Computed values

| Compound | Space group | System | Functional | Calculated band gap [eV] |
|---|---|---|---|---|
| SrMnAgP | P4/nmm, #129 | - | r²SCAN | 0.0 |
| ZrPtS4 | P2/m, #10 | +1% [001] uniaxial strain, lateral dimensions fixed | HSE06+D3 | 1.5 |